Calculated properties

When the point defect Hg_Hf in monoclinic HfO2 (defect charge -3, electron spin 1/2, point symmetry ~C1) is calculated with DD-PBE0 on HSE06 geometries (remark: this charge is never the stable one), the combined contribution of all hafnium atoms to the net spin magnetisation is 0.09 electrons, the combined contribution of all mercury atoms to the net spin magnetisation is 0.45 electrons and the combined contribution of all oxygen atoms to the net spin magnetisation is 0.46 electrons.